DFT results

Compound & Space group & System & Theory & Remark & Result & experimental value \\
\hline
ordered Hf$_{0.125}$Zr$_{0.125}$Ti$_{0.75}$O$_2$ & P1, triclinic & - & PBE & doubtful & hole conductivity effective mass (directional harmonic mean) 3.028 m_e & - \\
(010) CSi surface & Cm, monoclinic & 7.2 Å thin film & PBEsol & - & work function φ 4.8 eV & CSi (4H, P63mc): work function 4.5 eV \\
(0001) 4H hexagonal Ag surface & - & 16.7 Å thin film & PW91 & doubtful: it includes the strain energy of another functional's geometry & γ$_{surf}$ 0.7 J/m2 & Ag (Fm-3m): mean surface energy 1.1 J/m² (solid-vapour, at the melting point) \\
Ba2YNbO6 & Fm-3m & (110) surface, 11.9 Å film & r²SCAN & - & γ$_{surf}$ 1.4 J/m2 & - \\